Pd8Ge2P [C2/m, no. 12] was studied in r2SCAN meta-GGA, where its heat of formation equals -0.47 eV/atom. Within r2SCAN meta-GGA, SrCr5Se8 [Cm, no. 8] is found to have a heat of formation of -1.00 eV/atom. K2ReO4 [C2/m, no. 12] was studied in r2SCAN meta-GGA, where its heat of formation equals -1.94 eV/atom. Within r2SCAN meta-GGA, CaAgF5 [P-1, no. 2] is found to have a heat of formation of -2.44 eV/atom. Rh5In3 [Cmmm, no. 65] was studied in r2SCAN meta-GGA, where its heat of formation equals -0.32 eV/atom. Within r2SCAN meta-GGA, Hf4InGaP2 [P-6m2, no. 187] is found to have a heat of formation of -0.89 eV/atom. Within r2SCAN meta-GGA, lanthanum digermanide [Cmmm, no. 65] is found to have a heat of formation of -0.71 eV/atom. Within r2SCAN meta-GGA, La12In3Sn [P4/mmm, no. 123] is found to have a heat of formation of -0.43 eV/atom. Within r2SCAN meta-GGA, Fr3OsH7 [Fmm2] is found to have a heat of formation of -0.28 eV/atom. Within r2SCAN meta-GGA, CaCu4Ga6 [P-6m2, no. 187] is found to have a heat of formation of -0.21 eV/atom. BaSrMgTe3 [Pnma, no. 62] was studied in r2SCAN+rVV10, where its heat of formation equals -1.70 eV/atom. C18H14ClNO2 [P21, no. 4] was studied in r2SCAN+rVV10, where its heat of formation equals -0.06 eV/atom. Within r2SCAN meta-GGA, ScAg8Zn4 [I4/mmm] is found to have a heat of formation of -0.09 eV/atom. Within r2SCAN meta-GGA, KCoIrSe3 [P21/m, no. 11] is found to have a heat of formation of -0.63 eV/atom. Within r2SCAN meta-GGA, CaLa4Au5 [P4/mmm, no. 123] is found to have a heat of formation of -0.83 eV/atom. Within r2SCAN+rVV10, Cs2DyTmSe4 [P2/m, no. 10] is found to have a heat of formation of -2.04 eV/atom. Within r2SCAN meta-GGA, Ta4Cr2C3As3 [C2/c, no. 15] is found to have a heat of formation of -0.47 eV/atom. PdAg4Au4 [I4/mmm, no. 139] was studied in r2SCAN meta-GGA, where its heat of formation equals -0.09 eV/atom. FrAmCl3 [I4/mcm, no. 140] was studied in r2SCAN+rVV10, where its heat of formation equals -2.45 eV/atom. BaNd2Mo4O16 [C2/c, no. 15] was studied in r2SCAN meta-GGA, where its heat of formation equals -2.73 eV/atom. Within r2SCAN+rVV10, Rb2FeSe3 [Cmcm] is found to have a heat of formation of -0.92 eV/atom. Within r2SCAN+rVV10, CaCd2Br6 [C2/m, no. 12] is found to have a heat of formation of -1.46 eV/atom. Within r2SCAN meta-GGA, BaAl(PO4)2 [P-3m1, no. 164] is found to have a heat of formation of -2.74 eV/atom. RbAgCdTe2 [I-4m2, no. 119] was studied in r2SCAN+rVV10, where its heat of formation equals -0.68 eV/atom. CaAg2Au9 [R-3m, no. 166] was studied in r2SCAN meta-GGA, where its heat of formation equals -0.20 eV/atom. TlCrS2 [R3m, no. 160] was studied in r2SCAN meta-GGA, where its heat of formation equals -0.84 eV/atom. Within r2SCAN meta-GGA, CaMg2Co9 [R-3m, no. 166] is found to have a heat of formation of 0.05 eV/atom. Ni8In2Bi [P4/mmm, no. 123] was studied in r2SCAN meta-GGA, where its heat of formation equals 0.04 eV/atom. Cs3RbMo2S8 [P-3m1, no. 164] was studied in r2SCAN+rVV10, where its heat of formation equals -1.11 eV/atom. Within r2SCAN meta-GGA, SnCN2 [P63/mmc, no. 194] is found to have a heat of formation of 0.27 eV/atom. Within r2SCAN+U, NaAgNpBr6 [P-31c, no. 163] is found to have a heat of formation of -1.41 eV/atom. Within r2SCAN meta-GGA, WMoNi2P4 [P-6m2, no. 187] is found to have a heat of formation of -0.57 eV/atom.